Calculations on orthorhombic Rb2P2S6 [Immm] with r²SCAN+rVV10 shifted to the HSE06 gap yield a direct absorption onset at α = 1 μm⁻¹ of 3.00 eV, a computed offset of the absorption onset above the band gap of 0.26 eV, a direct absorption onset at α = 10 μm⁻¹ of 3.59 eV, an α at 589 nm (direct transitions only) of 0.00 per μm and an ideal solar cell efficiency η (thickness L = 0.5 μm, direct absorption) of 4.8 %.
Calculations on orthorhombic Sr2Fe2O5 [Fmmm] with r²SCAN+U shifted to the HSE06 gap yield a direct absorption onset at α = 1 μm⁻¹ of 3.61 eV, a computed offset of the absorption onset above the band gap of 0.49 eV, a direct absorption onset at α = 10 μm⁻¹ of 4.10 eV, an α at 589 nm (direct transitions only) of 0.00 per μm and an ideal solar cell efficiency η (thickness L = 0.5 μm, direct absorption) of 1.1 %.
With r²SCAN+U+rVV10 shifted to the HSE06 gap, we obtain for Rb2CaCrCl6 [I4/mmm] a direct absorption onset at α = 1 μm⁻¹ of 3.22 eV, a computed offset of the absorption onset above the band gap of 0.15 eV, a direct absorption onset at α = 10 μm⁻¹ of 6.13 eV, an α at 589 nm (direct transitions only) of 0.00 per μm and an ideal solar cell efficiency η (thickness L = 0.5 μm, direct absorption) of 1.1 %.
Calculations on phenakite-type Li2MoO4 with r²SCAN shifted to the HSE06 gap yield a direct absorption onset at α = 1 μm⁻¹ of 5.99 eV, a computed offset of the absorption onset above the band gap of 0.05 eV, a direct absorption onset at α = 10 μm⁻¹ of 6.07 eV, an α at 589 nm (direct transitions only) of 0.00 per μm and an ideal solar cell efficiency η (thickness L = 0.5 μm, direct absorption) of 0.0 %.
Calculations on orthorhombic PuO2(NO3) [Imm2] with r²SCAN+rVV10 shifted to the HSE06 gap yield a direct absorption onset at α = 1 μm⁻¹ of 3.41 eV, a computed offset of the absorption onset above the band gap of 0.02 eV, a direct absorption onset at α = 10 μm⁻¹ of 3.60 eV, an α at 589 nm (direct transitions only) of 0.00 per μm and an ideal solar cell efficiency η (thickness L = 0.5 μm, direct absorption) of 1.5 %.
With r²SCAN+rVV10 shifted to the HSE06 gap, we obtain for triclinic C15H14BrNO2 [P-1] a direct absorption onset at α = 1 μm⁻¹ of 4.43 eV, a computed offset of the absorption onset above the band gap of 0.33 eV, a direct absorption onset at α = 10 μm⁻¹ of 4.54 eV, an α at 589 nm (direct transitions only) of 0.00 per μm and an ideal solar cell efficiency η (thickness L = 0.5 μm, direct absorption) of 0.0 %.
With r²SCAN shifted to the HSE06 gap, we obtain for orthorhombic Sr(ClO3)2 [Fdd2] a direct absorption onset at α = 1 μm⁻¹ of 7.25 eV, a computed offset of the absorption onset above the band gap of 0.15 eV, a direct absorption onset at α = 10 μm⁻¹ of 7.28 eV, an α at 589 nm (direct transitions only) of 0.00 per μm and an ideal solar cell efficiency η (thickness L = 0.5 μm, direct absorption) of 0.0 %.
With r²SCAN shifted to the HSE06 gap, we obtain for RbLiSiH6 [P312] a direct absorption onset at α = 1 μm⁻¹ of 4.13 eV, a computed offset of the absorption onset above the band gap of 0.98 eV, a direct absorption onset at α = 10 μm⁻¹ of 5.28 eV, an α at 589 nm (direct transitions only) of 0.00 per μm and an ideal solar cell efficiency η (thickness L = 0.5 μm, direct absorption) of 0.4 %.
Calculations on monoclinic K2MnF5 [C2/c] with r²SCAN+U shifted to the HSE06 gap yield a direct absorption onset at α = 1 μm⁻¹ of 6.24 eV, a computed offset of the absorption onset above the band gap of 2.20 eV, a direct absorption onset at α = 10 μm⁻¹ of 6.91 eV, an α at 589 nm (direct transitions only) of 0.00 per μm and an ideal solar cell efficiency η (thickness L = 0.5 μm, direct absorption) of 0.0 %.
With r²SCAN+rVV10 shifted to the HSE06 gap, we obtain for orthorhombic CsAgCu2I4 [I222] a direct absorption onset at α = 1 μm⁻¹ of 3.93 eV, a computed offset of the absorption onset above the band gap of 0.33 eV, a direct absorption onset at α = 10 μm⁻¹ of 4.05 eV, an α at 589 nm (direct transitions only) of 0.00 per μm and an ideal solar cell efficiency η (thickness L = 0.5 μm, direct absorption) of 0.1 %.
Calculations on Y2ScSbO7 [Imma] with r²SCAN shifted to the HSE06 gap yield a direct absorption onset at α = 1 μm⁻¹ of 5.24 eV, a computed offset of the absorption onset above the band gap of 0.50 eV, a direct absorption onset at α = 10 μm⁻¹ of 6.07 eV, an α at 589 nm (direct transitions only) of 0.00 per μm and an ideal solar cell efficiency η (thickness L = 0.5 μm, direct absorption) of 0.0 %.
Calculations on MgNiTi2O6 [R3] with r²SCAN+U shifted to the HSE06 gap yield a direct absorption onset at α = 1 μm⁻¹ of 4.58 eV, a computed offset of the absorption onset above the band gap of 0.01 eV, a direct absorption onset at α = 10 μm⁻¹ of 4.79 eV, an α at 589 nm (direct transitions only) of 0.00 per μm and an ideal solar cell efficiency η (thickness L = 0.5 μm, direct absorption) of 0.0 %.
With r²SCAN shifted to the HSE06 gap, we obtain for orthorhombic RbBa2PaO5 [Immm] a direct absorption onset at α = 1 μm⁻¹ of 5.13 eV, a computed offset of the absorption onset above the band gap of 0.66 eV, a direct absorption onset at α = 10 μm⁻¹ of 5.77 eV, an α at 589 nm (direct transitions only) of 0.00 per μm and an ideal solar cell efficiency η (thickness L = 0.5 μm, direct absorption) of 0.0 %.
With r²SCAN shifted to the HSE06 gap, we obtain for BaMgBe2Cl8 [R-3] a direct absorption onset at α = 1 μm⁻¹ of 6.92 eV, a computed offset of the absorption onset above the band gap of 0.36 eV, a direct absorption onset at α = 10 μm⁻¹ of 7.26 eV, an α at 589 nm (direct transitions only) of 0.00 per μm and an ideal solar cell efficiency η (thickness L = 0.5 μm, direct absorption) of 0.0 %.
With r²SCAN shifted to the HSE06 gap, we obtain for CaTiO3 [R-3c] a direct absorption onset at α = 1 μm⁻¹ of 3.96 eV, a computed offset of the absorption onset above the band gap of 0.07 eV, a direct absorption onset at α = 10 μm⁻¹ of 4.20 eV, an α at 589 nm (direct transitions only) of 0.00 per μm and an ideal solar cell efficiency η (thickness L = 0.5 μm, direct absorption) of 0.1 %.
With r²SCAN+U shifted to the HSE06 gap, we obtain for PbFe2F8 [I-42m] a direct absorption onset at α = 1 μm⁻¹ of 4.24 eV, a computed offset of the absorption onset above the band gap of 0.06 eV, a direct absorption onset at α = 10 μm⁻¹ of 5.18 eV, an α at 589 nm (direct transitions only) of 0.00 per μm and an ideal solar cell efficiency η (thickness L = 0.5 μm, direct absorption) of 0.0 %.